Computed values

Within HSE06, half-Heusler ZrPtPb is found to have a theoretical smallest direct gap of 2.046 eV.